Q: What does GGA-PBEsol give for monoclinic Ra3LaO4 (C2/m, #12)?
A: The shear modulus G is 38 GPa and the modulus of elasticity in tension is 98 GPa.

Q: What does r²SCAN+rVV10 give for defect chalcopyrite ZnIn2Te4?
A: The shear modulus G is 18 GPa and the modulus of elasticity in tension is 45 GPa.